DFT results

Calculations on NaSbSe2 (space group C2/c) with r²SCAN yield a r2SCAN-calculated ε_inf of 8.72.
With r²SCAN, we obtain for KSi (space group P-43n) a r2SCAN-calculated ε_inf of 5.43.
Calculations on plumboselite (Pb3O2(SeO3)) with r²SCAN yield a r2SCAN-calculated ε_inf of 5.04.
Calculations on TlB2F7 (space group P31) with r²SCAN yield a r2SCAN-calculated ε_inf of 2.07.
Calculations on Rb2CdSnO4 (space group I-4) with r²SCAN yield a r2SCAN-calculated ε_inf of 3.31.
Calculations on RbBr7 (space group R-3m) with r²SCAN yield a r2SCAN-calculated ε_inf of 6.22.
With r²SCAN, we obtain for LiCu2VO4 (space group Pmn21) a r2SCAN-calculated ε_inf of 7.45.
With r²SCAN, we obtain for LiBO2 (space group Cmc21) a r2SCAN-calculated ε_inf of 2.43.
With r²SCAN, we obtain for Ba4OCl6 (space group P63mc) a r2SCAN-calculated ε_inf of 3.00.
With r²SCAN, we obtain for SrSeO3 (space group P21/m) a r2SCAN-calculated ε_inf of 3.29.
With r²SCAN, we obtain for KCaF3 (space group R3c) a r2SCAN-calculated ε_inf of 2.01.
Calculations on BeCO3·H2O (space group Cc) with r²SCAN yield a r2SCAN-calculated ε_inf of 2.30.